[r²SCAN+rVV10] RhTeCl [No. 12]: vacuum level difference across the freestanding monolayer = 0.00 eV
[r²SCAN+rVV10] Na2Sn(OH)6 [No. 148]: vacuum level difference across the freestanding monolayer = 0.00 eV
[rev-vdW-DF2] SrSbSe2F [P4/nmm]: vacuum level difference across the freestanding monolayer = 0.00 eV